Computed values

## monoclinic GaInS3 [P21/m]
DFT (LDA) results
formation energy: -0.72 eV/atom

## LaAlTa2O8 [Imm2]
MS1 results
formation energy: -3.02 eV/atom

## Rb4TeSeS4 [Cm]
DFT (r2SCAN) results
formation energy: -0.99 eV/atom

## Mg3ZnSe2Te2 [R3m]
DFT (PBEsol) results
formation energy: -0.89 eV/atom